Calculated properties

| formula | space group | case | theory | remark | result |
|---|---|---|---|---|---|
| B2 SrTe | - | - | DFT-LDA | doubtful: it includes the strain energy of another functional's geometry | energy relative to the rock-salt phase 213.9 meV/atom |
| tetragonal Al1 N2 Sc1 | P-4m2, no. 115 | +2% (001) biaxial strain | HSE06 hybrid DFT | - | computed lowest direct bandgap 4.114 eV |